Simulation summary

With ωB97M-V/SMD//B3LYP-D4, we obtain for the first transition state in the aqueous cleavage of the Si-O bond of Si(NH2)3-OSiH3 (a cluster model of silicon oxynitride) by HF with HCl (3 further explicit waters, etchant at 1 mol/L, its parts already together, associative path; at this point: Si-F forms) a Si-O Wiberg bond order (bond to the leaving group) of 0.78, an intrinsic atomic orbital charge on the central Si of 1.86 e, an intrinsic atomic orbital charge on the leaving O of -1.00 e and a Si-F Wiberg bond order (forming bond) of 0.08.

Calculations on the first intermediate in the aqueous cleavage of the Si-O bond of Si(OH)2-O in the ring Si(OH)2O(SiH2O)4 (a cluster model of SiO2) by HF2⁻ with NH4⁺ (3 further explicit waters, etchant at 1 mol/L, its parts already together, associative path; at this point: adduct) with ωB97M-V/SMD//B3LYP-D4 yield a Si-O Wiberg bond order (bond to the leaving group) of 0.51, an intrinsic atomic orbital charge on the central Si of 1.89 e, an intrinsic atomic orbital charge on the leaving O of -1.01 e and a Si-F Wiberg bond order (new bond) of 0.49.